First-principles data

amorphous N-Si (42.9 at.% Si, balance N), Cu$_{Si}$ center, site-to-site average / hybrid DFT (HSE06) (remark: this method missed its lab check in oxides; a learned potential made the glass) / vertical (Franck–Condon) 0 → -1 transition level above the VBM 2.31 eV / vertical trap depth below the conduction band edge for q = 0 → -1 1.96 eV / vertical (Franck–Condon) -1 → -2 transition level above the VBM 2.26 eV / vertical trap depth below the conduction band edge for q = -1 → -2 1.95 eV / vertical (Franck–Condon) -2 → -1 transition level above the VBM 0.89 eV / vertical trap depth below the conduction band edge for q = -2 → -1 3.38 eV